Computed values

At the r2SCAN meta-GGA level, Sc3As2P (space group P-3m1) shows a band centre from the Fermi level (filled shells, P 3p) of -2.74 eV.

At the r2SCAN meta-GGA level, Sc$_4$Mn$_2$Ga$_3$C$_3$ (space group C2/c) shows a band centre from the Fermi level (filled shells, Ga 4p) of -2.54 eV, an electrons per atom (filled shells, C 2p) of 3.4 and a band centre from the Fermi level (filled shells, C 2p) of -2.69 eV.

At the r²SCAN+U level, Cs$_3$Cd$_2$PuBr$_9$ (space group P$\bar{3}$m1) shows a band centre from the Fermi level (filled shells, Pu 5f) of -1.38 eV, an electrons per atom (filled shells, Br 4p) of 5.6 and a band centre from the Fermi level (filled shells, Br 4p) of -4.31 eV.

According to r²SCAN+rVV10, FrZnAmTe$_3$ (space group Cmcm) has a band centre from the Fermi level (filled shells, Te 5s) of -10.68 eV, an electrons per atom (filled shells, Te 5p) of 4.7 and a band centre from the Fermi level (filled shells, Te 5p) of -1.99 eV.